First-principles data

tetragonal N4 Si1 Sn1 Zn2 (space group I-4); r²SCAN; electrons per atom (filled shells, Si 3p): 1.1; band centre from the valence band top (filled shells, Si 3p): -4.47 eV; electrons per atom (filled shells, N 2p): 4.6; band centre from the valence band top (filled shells, N 2p): -2.97 eV
hexagonal In5 La4 (space group P63/mcm); r²SCAN; mean Bader charge (La): 1.14 e; mean Bader charge (In): -0.91 e
hexagonal ZnIn2S4 (space group P63mc); r2SCAN + spin-orbit coupling; valence spin splitting: 0.00 meV; conduction spin splitting: 0.00 meV
monoclinic C8H8O (space group P21/c); HSE06; computed band gap: 4.31 eV
triclinic Au1 Bi1 Cl6 Rb2 (space group P1); r2SCAN+rVV10; mean Bader charge (Rb): 0.88 e; mean Bader charge (Bi): 1.71 e; mean Bader charge (Au): 0.33 e; mean Bader charge (Cl): -0.63 e
orthorhombic Pt5 Sc1 (space group Cmmm); r²SCAN; colour CIELAB (L*): 81; colour CIELAB (a*): 0.00; colour CIELAB (b*): 0.00; colour CIELAB (C*): 0.00
ScMg2Sb (space group P4/mmm); r²SCAN; unscreened plasma energy of free electrons: 4.18 eV; lowest plasmon: 13.89 eV; sunlight absorbed by an opaque piece: 44 %; daylight through a 10 nm film: 30 %; mean interband ε2 from 800 to 2500 nm: 26
tetragonal F6 Fr2 Ir1 (space group I4/mmm); r2SCAN shifted to the HSE06 gap; refractive index at 589 nm (across c): 1.60; refractive index at 589 nm (along c): 1.57